First-principles data

Task: estimate the HSE06 hybrid DFT result for In on Hf's site next to Si on Hf's site in monoclinic HfO2 (P21/c) (in its lowest form at each charge) (remark: not checked against measurements).
Answer: formation enthalpy change ΔH_f of the defect (q = -1, E_F = E_VBM) at -1.5% hydrostatic volumetric strain 69 meV, formation enthalpy change ΔH_f of the defect (q = -1, E_F = E_VBM) at +1.5% hydrostatic volumetric strain -58 meV, change in defect formation energy at -2% biaxial strain in the (001) plane for charge state -1, with the Fermi level at the VBM -87 meV, change in defect formation energy at +2% biaxial strain in the (001) plane for charge state -1, with the Fermi level at the VBM -65 meV, strain-induced shift in formation energy for charge state q = -1 with E_F at the valence band maximum, uniaxial stress along [100], ε = -1% 96 meV and strain-induced shift in formation energy for charge state q = -1 with E_F at the valence band maximum, uniaxial stress along [100], ε = +1% -104 meV

Task: estimate the HSE06 hybrid DFT result for F on C's site next to Mg on Si's site in 4H-SiC (P63mc) (in its lowest form at each charge) (remark: not checked against measurements).
Answer: formation enthalpy change ΔH_f of the defect (q = +1, E_F = E_VBM) at -1.5% hydrostatic volumetric strain 196 meV, formation enthalpy change ΔH_f of the defect (q = +1, E_F = E_VBM) at +1.5% hydrostatic volumetric strain -200 meV, change in defect formation energy at -2% biaxial strain in the (001) plane for charge state +1, with the Fermi level at the VBM 494 meV, change in defect formation energy at +2% biaxial strain in the (001) plane for charge state +1, with the Fermi level at the VBM -407 meV, strain-induced shift in formation energy for the lowest-energy defect orientation, uniaxial stress along [100], -1% strain, q = +1, E_F = E_VBM 136 meV and strain-induced shift in formation energy for the lowest-energy defect orientation, uniaxial stress along [100], +1% strain, q = +1, E_F = E_VBM -96 meV

Task: estimate the HSE06 hybrid DFT result for Hf on Al's site next to interstitial H in alpha-Al2O3 (R-3c) (in its lowest form at each charge) (remark: the pair may not be bound; not checked against measurements).
Answer: formation enthalpy change ΔH_f of the defect (q = +2, E_F = E_VBM) at -1.5% hydrostatic volumetric strain 401 meV, formation enthalpy change ΔH_f of the defect (q = +2, E_F = E_VBM) at +1.5% hydrostatic volumetric strain -396 meV, change in defect formation energy at -2% biaxial strain in the (001) plane for charge state +2, with the Fermi level at the VBM 727 meV, change in defect formation energy at +2% biaxial strain in the (001) plane for charge state +2, with the Fermi level at the VBM -292 meV, strain-induced shift in formation energy for the lowest-energy defect orientation, uniaxial stress along [100], -1% strain, q = +2, E_F = E_VBM 84 meV and strain-induced shift in formation energy for the lowest-energy defect orientation, uniaxial stress along [100], +1% strain, q = +2, E_F = E_VBM -75 meV